At the DFT-r2SCAN level, interstitial oxygen in amorphous indium zinc oxide (In:Zn = 2:1) (at a site where it rests at charge 0 as a peroxide ion, with O bonded to In at 2.26 Å, In at 2.31 Å, In at 2.34 Å, and O bonded to In at 2.22 Å, In at 2.33 Å, Zn at 2.47 Å) (remark: a learned potential made the glass; not checked against measurements, and a related check on crystals missed; a single hole may be bound too weakly; one site in one model) shows a (0/-) defect level below the bottom of the conduction band of 0.35 eV, a (-/2-) defect level below the bottom of the conduction band of 0.63 eV, a (0/-) defect level above the top of the valence band of 0.59 eV and a (-/2-) defect level above the top of the valence band of 0.32 eV.